Formula, System, Method, Remark, Result
step in which adsorbed CHCHCHCHCHO and adsorbed O react to give adsorbed CHCHCHCHCO and adsorbed OH on Pt(111), -, harmonic transition-state theory on optB88-vdW//rev-vdW-DF2, the same calculation in rev-vdW-DF2 missed its lab check on barriers, "log10 of the forward rate constant in s⁻¹ (200 °C, per site at unit coverages) 1.0; log10 of the forward rate constant in s⁻¹ (300 °C, per site at unit coverages) 3.1; log10 of the forward rate constant in s⁻¹ (400 °C, per site at unit coverages) 4.6; log10 of the backward rate constant in s⁻¹ (300 °C, per site at unit coverages) -0.4"
amorphous InGaZnO₄ generated with a cooling rate of 3 K/ps, "Ga atom (bonded to 4 O; 3.79 Å from the defect) at an O vacancy with one H 3.6 Å away (charge -1; as H on metal; the missing O was bonded to 2 In and 1 Zn; the metals nearest to the vacant site are Zn at 1.4 Å, Ga at 1.5 Å, In at 2.4 Å, Zn at 2.9 Å and Zn at 3.5 Å)", LAK on r2SCAN geometries, "such values missed their lab check; a learned potential made the glass; metals trap two of the electrons, and in HSE06 such forms are almost never as stable as charge +1", quadrupole coupling C_Q of ⁷¹Ga 12.5 MHz
anatase titania, "pair made of Al on the Ti site and F on the O site, charge +1, spin 1/2, about C1 symmetry, nucleus: Al with 5 O at 1.84 to 1.94 Å and 1 F at 1.90 Å, part of the defect, 1.94 Å from the atom with the most spin", PBEsol on HSE06 geometries, "a lower, rearranged state exists", net spin on the atom (in its Voronoi cell) -0.005 electrons
Ga₂O₃ (amorphous), "reaction Ga-O + HBr → Ga-Br + H-O of one molecule with one Ga-O bond, attack at the Ga of one GaO6 unit, 2.01 Å bond taken as typical, leaving O shared by 3 Ga at 112° and 136° to this bond", r2SCAN+rVV10, this method missed its lab check on reaction energies; a learned potential made the glass; other bonds change too; the search is unsure in glasses with a metal; the molecule falls apart with no barrier; includes a lasting rearrangement of the glass, "free energy of reaction (each gas at 1 bar, 25 °C) 2.51 eV; free energy of reaction (each gas at 1 bar, 400 °C) 3.14 eV; free energy of reaction (each gas at 1 bar, 900 °C) 3.94 eV"